the reaction H2O2* → OOH* + H* on Rh(111) precovered with 3.0 PF3 per nm² (1.01 nm² cell) was studied in r2SCAN+rVV10//rev-vdW-DF2 (remark: not checked against measurements; an adsorbed state may be short-lived; the slab's lower magnetic state isn't used), where its energy change of the surface reaction, each species adsorbed on its own equals -0.27 eV. The etch step (*Si)2(*SiCl)SiCl + Cl(g) → Si-Cl-Si, with the radical bridging the two atoms whose bond has parted (Cl• breaking the Si-Si dimer bond; doped with As; As in place of a subsurface Si, two bonds from the site) on (2×1) Si(100) with one chlorine atom chemisorbed on each atom of the surface dimers (simulation cell of 1.18 nm²) was studied in r2SCAN+rVV10 (remark: not checked against measurements; a state is metallic, and so sensitive to the k-mesh; for very heavy doping, and the dopant's effect is uncertain by about 0.1 eV; without the halogen atom's spin-orbit coupling), where its reaction energy from separated reactants to product equals -1.36 eV.